Simulation summary

| crystal | space group | functional | remark | ΔE_mix vs. F-43m MnRuRhGe and F-43m MnRuRhSi [meV per atom] |
|---|---|---|---|---|
| ordered MnRuRhSi0.25Ge0.75 | P-43m | r2SCAN meta-GGA | doubtful: it includes the strain energy of another functional's geometry | 0.283 |